Q: What does r²SCAN give for an O atom (bonded to 2 In, 1 Ga and 1 Zn; 2.53 Å from the defect) at an O vacancy holding two H (charge +2; as one H on metal and a hydroxyl; the missing O was bonded to 2 In and 2 Ga; nearest metals Ga at 1.8 Å, In at 2.0 Å, Ga at 2.4 Å, In at 2.6 Å and In at 3.7 Å) in amorphous InGaZnO4 (cooled at 270 K/ps) (remark: not checked against measurements; a learned potential made the glass; without the cell's charged background, about 0.2 eV higher per unit of positive charge; with the core hole its sign may differ)?
A: The initial-state O 1s binding-energy shift (relative to its element's mean in the defect-free film) is 0.54 eV and the initial-state O 1s binding-energy shift (relative to the same atom without the defect) is 0.47 eV.